First-principles data

Formula; Space group; Method; Result
Sc4SeS3; Cmmm, orthorhombic; r2SCAN+rVV10; formation enthalpy -2.08 eV atom⁻¹
TiNb6Mo3; P21/m, monoclinic; r²SCAN; "density ρ 8.67 g cm⁻³; energy above the lowest-energy combination of other phases 19 meV/atom; atomization energy per atom 6.09 eV atom⁻¹; density of states at the Fermi level 0.92 per eV per atom"